First-principles data

* CHCHCHC(CH)CHC* dissociation to CCHCHC(CH)CHC* + H* at the (0001) surface of ruthenium: optB88-vdW//rev-vdW-DF2 (remark: not checked against measurements) reaction energy (each species adsorbed separately) -0.31 eV
* clean tungsten (110) surface, reaction HfCp(NMe2)3 → Hf(C5H5)(NMe2)2* + NMe2* (HfCp(NMe2)3 = (cyclopentadienyl)tris(dimethylamido)hafnium) at a full inhibitor layer of isopropanol (bound by iPrOH → C3H7O* + ½ H2; 4.0 per nm²), slab cell with a surface area of 1.48 nm²: rev-vdW-DF2//r2SCAN+rVV10 (remark: not checked against measurements; a product has no bond to the surface, and might desorb) reaction energy (from the separated reactants to the adsorbed products) 1.29 eV
* the reaction Ni(CH2CHCH2)(Cp)* → Ni(Cp)* + CH2CHCH2* on Ni(111): optB88-vdW//rev-vdW-DF2 (remark: this method puts whole depositions too far uphill) reaction energy (each species adsorbed separately) -1.51 eV
* reaction Ti(CH₃)Cl(a) → Ti(CH₃)(a) + Cl(a) on Al-terminated γ-TiAl(110): RPBE//rev-vdW-DF2 (remark: this method puts whole depositions too far uphill; may include the slab's own magnetism) reaction energy (each species adsorbed separately) 0.93 eV